## gaseous Mg(OH)2⁻, doublet, anion of: dihydroxomagnesium
ωB97X-D3(BJ) results
centre-to-ligand Mg–O distance: 1.872 angstrom
O–Mg–O interatomic angle: 129 degrees

## ClF3/a-SiO2 with 4.1 surface Si-CH3 groups per nm², adsorbed as the whole molecule, 0.69 per square nanometre
ωB97M-V//r²SCAN+rVV10 results
remark: not checked against measurements; one small patch, and a learned potential made the glass; at best metastable, as a reacted form is lower in r2SCAN+rVV10
adsorbate binding energy Eb (more negative = stronger binding): -0.47 eV

## non-crystalline In–Ga–Zn oxide with [In]:[Ga]:[Zn] = 1:2:1, Ga atom (bonded to 4 O; 3.79 Å from the defect) at an O vacancy holding one H (charge -1; as H on metal; the missing O was bonded to 3 Ga; nearest metals Ga at 1.4 Å, Zn at 2.0 Å, Ga at 2.3 Å, Zn at 3.0 Å and Ga at 3.2 Å)
LAK on r²SCAN geometries results
remark: such values missed their lab check; a learned potential made the glass; metals trap two of the electrons, and in HSE06 such forms are almost never as stable as charge +1; the sign means little, as η is near 1
⁷¹Ga QCC (C_Q): -10.3 MHz

## unsupported (100) slab of rutile SnO2 (space group P42/mnm) containing 6 cation layers, (2×1) surface cell, 2 × (O → NH) substitution per face per 30 Å²
one-shot HSE06 on r²SCAN+rVV10 orbitals and geometries results
remark: not checked against measurements; sensitive to the arrangement of H; a one-shot gap may be too wide; the k-mesh can miss a band edge
electron affinity (EA) at the higher-vacuum-level face: 4.87 eV
electron affinity relative to the lower of the film's two vacuum levels: 3.82 eV
calculated VBM–CBM gap (counting any surface states): 2.64 eV

## the gas-phase dissociative electron attachment e⁻ + SiHBrI2 → SiBrI2⁻ + H
CCSD(T)//ωB97X-D3(BJ) results
remark: not checked against measurements
0 K thermochemical threshold energy: 0.39 eV

## BuOH adsorbed on amorphous Si3N4 with 4.3 NH2 and 4.3 NH per nm², adsorbed as the whole molecule, 0.86 per square nanometre
rev-vdW-DF2//r²SCAN+rVV10 results
remark: not checked against measurements; one small patch, and a learned potential made the glass; the surface is metastable, as it has a lower form
adsorbate binding energy Eb (more negative = stronger binding): -0.93 eV

## non-crystalline In–Ga–Zn oxide with [In]:[Ga]:[Zn] = 2:1:2, In atom (bonded to 5 O at 2.08 to 2.15 Å), quenched sample no. 1, free of defects
r²SCAN with semicore states results
remark: such values missed their lab check, which had only other elements; a learned potential made the glass
C_Q(¹¹⁵In): 296 MHz

## tetragonal polymorph of ZrO2 (P42/nmc) with silicon replacing 12.5% of the host cations, stress-free, Zr28Si4O64 SQS supercell, one configuration
HSE results
remark: not checked against measurements; the tetragonal cell is distorted, and is tetragonal only on average
shortest pseudocubic lattice parameter: 5.033 angstrom
pseudocubic lattice parameter bpc, with apc ≤ bpc ≤ cpc: 5.043 angstrom
largest pseudocubic lattice parameter: 5.253 angstrom

## clean Cu(110) surface after uptake of 2.8 Cl atoms/nm², removal of one surface atom as CuCl(g), surface unit cell of 0.72 nm²
RPBE//r²SCAN+rVV10 results
remark: not checked against measurements; an upper bound
minimum removal energy over the sites sampled, any ligands coming from the surface: 2.77 eV

## sp²-bonded amorphous BN, reaction B-N + HF → B-F + H-N of one molecule with one B-N bond, single 1.48 Å bond picked for low TS energy, attacked B 3-fold coordinated by N, leaving N 3-fold coordinated by B with its other bonds at 102° and 143° to this one
r²SCAN+rVV10 results
remark: the glass is a bond-switching model
calculated Eg(Γ) before the molecule arrives: 2.60 eV
calculated HOMO–LUMO gap of the reactant-complex cell at Γ: 2.50 eV
calculated zone-center band gap of the reacted supercell: 2.68 eV

## the gas-phase dissociative electron attachment e⁻ + GaH2(OEt) → GaH(OEt) + H⁻
ωB97M-V//ωB97X-D3(BJ) results
remark: not checked against measurements
0 K thermochemical threshold energy: 2.60 eV

## polar Pca2₁ phase of ZrO2 with 12.5 cat.% Y and 6.25 cat.% W, stress-free, Zr26Y4W2O64 SQS supercell, one configuration
GGA-PBEsol results
remark: not checked against measurements
mean electronic dielectric constant: 5.50